| Compound | Symmetry | Functional | Remark | Formation enthalpy [eV/atom] |
|---|---|---|---|---|
| ZrCu$_2$Cl$_6$ | R-3 | rVV10 | - | -1.37 |
| PbGeAs2 | I-42d | DFT-PBEsol | - | 0.12 |
| In$_4$P$_3$Sb | P3m1 | DFT-PBEsol | - | -0.13 |
| GeAs$_4$STe$_6$ | P-3m1 | r2SCAN+rVV10 | - | -0.02 |
| HgCd$_2$SeTe$_2$ | Imm2 | revTPSS | doubtful: it includes the strain energy of another functional's geometry | -0.30 |
| BiPt$_4$Mn$_4$Sb$_3$ | P-43m | DFT-PBEsol | - | -0.22 |
| TaNbZnNi | P4mm | AM05 | - | -0.12 |
| perovskite lanthanum lutetium oxide | - | DFT-HSE06 | - | -3.61 |
| ZnSnTe$_2$ | P3m1 | DFT (LDA) | - | -0.18 |
| Sn$_5$SeTe$_4$ | C2/m | GAM | - | -0.20 |
| AlIn$_3$Sb$_2$Te$_6$ | C2/m | DFT-HSE06 | - | -0.23 |
| Ag$_3$Zn | Pmmm | DFT-HSE06 | doubtful: it includes the strain energy of another functional's geometry | -0.02 |